Compound; Case; Functional; Remark; Result
a-InGaZnO₄ model prepared by cooling at 270 K/ps; "O atom (bonded to 2 In and 1 Ga; 3.40 Å from the defect) at an O vacancy holding one H (charge +1; as H on metal; the missing O was bonded to 2 In and 2 Zn; nearest metals In at 1.9 Å, In at 2.4 Å, Zn at 2.8 Å, Zn at 2.8 Å and Zn at 3.0 Å)"; LAK on r2SCAN geometries; "such values missed their lab check; a learned potential made the glass"; quadrupole coupling C_Q of ¹⁷O 4.46 MHz
the reaction CNH2* → NH2* + C* on Si-terminated C49-TiSi2(021) (axes a < c < b); -; optB88-vdW//rev-vdW-DF2; the same calculation in rev-vdW-DF2 missed its lab check; activation barrier from the adsorbed reactant 0.42 eV